## amorphous form of InGaZnO$_{4}$, O atom (bonded to 1 In and 3 Zn; 2.42 Å from the defect) at an O vacancy (charge +2; the missing O was bonded to 2 Ga and 1 Zn; nearest metals Ga at 1.6 Å, Zn at 1.9 Å, Zn at 2.5 Å, Ga at 2.8 Å and Zn at 3.1 Å)
r2SCAN results
remark: such values missed their lab check; a learned potential made the glass; includes a lasting rearrangement of the glass
oxygen-17 quadrupolar coupling C_Q: -2.02 MHz
asymmetry η$_{Q}$ of the quadrupole coupling tensor: 0.43